First-principles data

With r2SCAN+rVV10, we obtain for a surface Ti atom (bonded to 8 Si, and to Si of the adsorbate; level with the adsorbate-free surface's top heavy atom; one of 2 alike) beside reacted SiCl2 (split into Si (on Si and Ti) and 2 × Cl (on Ti)) on clean (001)-oriented C54 TiSi<sub>2</sub> surface (0.64 nm⁻² coverage) (remark: the thin slab distorts; the surface is metastable, as it has a lower form; other products may be lower) a shortest bond length Ti-Si of 2.54 Å, a longest bond length Ti-Si of 2.93 Å and a bond length Ti-Si (to the adsorbate) of 2.87 Å.